First-principles data

* CHNH₂* → CHNH* + H* on the Si-terminated TaSi₂(101̄2) surface: optB88-vdW//rev-vdW-DF2 (remark: not checked against measurements; the surface itself rearranges) reaction energy with each species adsorbed separately -0.25 eV
* aqueous [Ru(C3H4N2)(H2O)5]³⁺, octahedral, doublet, ligand bound by 1 ring N, protonated at ring N; ligand, in any protonation state: pyrazole: ωB97M-V/SMD//B3LYP-D4 with no outer waters q_IAO(Ru) 1.39 e, intrinsic atomic orbital charge on the pyrazole ligand 0.40 e, average H2O ligand charge (IAO) 0.24 e, q_IAO(most positive H) 0.458 e, unpaired spin population on the Ru atom 0.89
* reaction AlCpI* → Al(Cp)* + I* on Al/Co-terminated CoAl(110): rev-vdW-DF2 (remark: close to its periodic image, so may depend on the cell's size; an earlier saddle may be higher) transition-state Al–I bond length for the bond being broken 4.08 Å, modulus of the imaginary harmonic frequency of the transition structure on a rigid slab 20 cm⁻¹, ZPE correction to the forward barrier -0.01 eV
* the reaction Al(CH3CH(CH3)O)I2* → AlI2* + CH3CH(CH3)O* on Al-terminated γ-TiAl(110): optB88-vdW//rev-vdW-DF2 (remark: this method puts whole depositions too far uphill) reaction energy with each species adsorbed separately 0.38 eV